Crystal  Symmetry  Case  Method  Remark  Result  observed
monoclinic TaTi2VO8  Cm  -  PET-OMat-S+D3(BJ) (machine-learned potential)  -  lowest Γ-point phonon frequency excluding acoustic modes (imaginary reported as negative) 95.71 cm-1  -
trigonal BaGa2H2  P-3m1  -  GGA-PBEsol  -  lowest Γ-point phonon frequency excluding acoustic modes (imaginary reported as negative) 101.8 cm-1  -
1T-hafnium(IV) selenide  P-3m1  at a pressure of 4 GPa  PET-OMat-S+D3(BJ) (machine-learned potential)  -  lowest Γ-point phonon frequency excluding acoustic modes (imaginary reported as negative) 103.9 cm-1  -
hexagonal diamond elemental silicon  P6_3/mmc  +1.2% (0001) biaxial strain  GGA-PBEsol  -  lowest Γ-point phonon frequency excluding acoustic modes (imaginary reported as negative) 94.56 cm-1  -
cubic Ba2PbSnO6  Fm-3m  -  GGA-PBEsol  -  lowest Γ-point phonon frequency excluding acoustic modes (imaginary reported as negative) -130.2 cm-1  -
ZrO2  P42/nmc  +3.6% biaxial strain in the (001) plane  vdW-DF  -  lowest Γ-point phonon frequency excluding acoustic modes (imaginary reported as negative) -87.99 cm-1  -
orthorhombic BaScInSi2  Cmmm  -  PET-OMat-S (machine-learned potential)  -  lowest Γ-point phonon frequency excluding acoustic modes (imaginary reported as negative) 20.75 cm-1  -
4H-germanium  -  +2% (0001) biaxial strain, out-of-plane dimension fixed  GGA-PBEsol  -  lowest Γ-point phonon frequency excluding acoustic modes (imaginary reported as negative) 46.44 cm-1  -
zabuyelite (dilithium carbonate)  C2/c  -  GGA-PBEsol  -  lowest Γ-point phonon frequency excluding acoustic modes (imaginary reported as negative) 91.23 cm-1; relative permittivity ε_r (electronic contribution, averaged over directions) 2.452; directionally averaged long-wavelength refractive index 1.566  refractive index = 1.43 (monoclinic, at 589 nm, lower of two listed values)
orthorhombic barium dibromide  Pnma  -  PET-OMat-S+D3(BJ) (machine-learned potential)  -  lowest Γ-point phonon frequency excluding acoustic modes (imaginary reported as negative) 28.49 cm-1  -
monoclinic Bi4O4SeTe  C2/m  -  MACE-MPA-0 (machine-learned potential)  -  lowest Γ-point phonon frequency excluding acoustic modes (imaginary reported as negative) 11.43 cm-1  -
IrCoAl2  P4/mmm  -  MACE-MPA-0 (machine-learned potential)  -  lowest Γ-point phonon frequency excluding acoustic modes (imaginary reported as negative) 138.3 cm-1  -
GaAlO3  R3c  -  SevenNet-l3i5 (machine-learned potential)  -  lowest Γ-point phonon frequency excluding acoustic modes (imaginary reported as negative) 172.0 cm-1  -
B1 lead monoselenide  -  +2% (111) biaxial strain  GGA-PBEsol  -  lowest Γ-point phonon frequency excluding acoustic modes (imaginary reported as negative) 40.27 cm-1  -
cubic perovskite barium metatitanate  -  +2.25% [110]/[001] shear strain  PET-OMAD-S (machine-learned potential)  -  lowest Γ-point phonon frequency excluding acoustic modes (imaginary reported as negative) -198.0 cm-1  -
rhombohedral BaBeTe2  R-3m  -  MACE-MPA-0 (machine-learned potential)  -  lowest Γ-point phonon frequency excluding acoustic modes (imaginary reported as negative) -159.2 cm-1  -
rhombohedral germanium carbide  R-3m  -  GFN1-xTB (tight binding)  -  lowest Γ-point phonon frequency excluding acoustic modes (imaginary reported as negative) 129.6 cm-1  -
hexagonal W2BSi  P-6m2  -  PET-MAD-S 1.6 (machine-learned potential)  -  lowest Γ-point phonon frequency excluding acoustic modes (imaginary reported as negative) 156.6 cm-1  -
cubic strontium titanium trioxide  Pm-3m  ε_[001] = +1%, uniaxial  GGA-PBE  doubtful  lowest Γ-point phonon frequency excluding acoustic modes (imaginary reported as negative) -170.0 cm-1  -
CuAu-ordered AlGaAs2  P-4m2  -  GFN1-xTB (tight binding)  -  lowest Γ-point phonon frequency excluding acoustic modes (imaginary reported as negative) 57.49 cm-1  -
rhombohedral lead zirconate titanate 50/50  R3m  -  GGA-PBEsol  -  lowest Γ-point phonon frequency excluding acoustic modes (imaginary reported as negative) -67.25 cm-1  -
tetragonal CsHgIBr2  P4/mmm  -  GGA-PBE  -  lowest Γ-point phonon frequency excluding acoustic modes (imaginary reported as negative) 13.61 cm-1  -
orthorhombic Ag2Ta2P3Cl3  Amm2  -  MACE-MPA-0 (machine-learned potential)  -  lowest Γ-point phonon frequency excluding acoustic modes (imaginary reported as negative) 46.43 cm-1  -
rhombohedral K2ClBr  R-3m  +2.25% (0001) biaxial strain  GGA-PBE  -  lowest Γ-point phonon frequency excluding acoustic modes (imaginary reported as negative) 76.35 cm-1  -
trigonal Mo2S2SeTe  P3m1  +3% (0001) biaxial strain  PET-MAD-S 1.6+D3(BJ) (machine-learned potential)  -  lowest Γ-point phonon frequency excluding acoustic modes (imaginary reported as negative) 28.40 cm-1  -
tetragonal SiSH2  P4/mmm  -  PET-OMAD-S (machine-learned potential)  -  lowest Γ-point phonon frequency excluding acoustic modes (imaginary reported as negative) -134.7 cm-1  -
trigonal CeCuSiH  P-3m1  -  SevenNet-l3i5+D3(BJ) (machine-learned potential)  -  lowest Γ-point phonon frequency excluding acoustic modes (imaginary reported as negative) 84.05 cm-1  -
rhombohedral Li2TaPO6  R3  -  SevenNet-0 (machine-learned potential)  -  lowest Γ-point phonon frequency excluding acoustic modes (imaginary reported as negative) 192.2 cm-1  -
hexagonal Zn2SSe  P6_3mc  -  PET-OMat-S (machine-learned potential)  -  lowest Γ-point phonon frequency excluding acoustic modes (imaginary reported as negative) 45.88 cm-1  -
tetragonal La2Co2AlAs  P4mm  -  PET-OMat-S (machine-learned potential)  -  lowest Γ-point phonon frequency excluding acoustic modes (imaginary reported as negative) 80.27 cm-1  -
L11 NiCu  R-3m  at a pressure of 3 GPa  GGA-PBEsol  -  lowest Γ-point phonon frequency excluding acoustic modes (imaginary reported as negative) 141.4 cm-1  -
trigonal TiAgAl  P3m1  -  GGA-PBEsol  -  lowest Γ-point phonon frequency excluding acoustic modes (imaginary reported as negative) 54.42 cm-1  -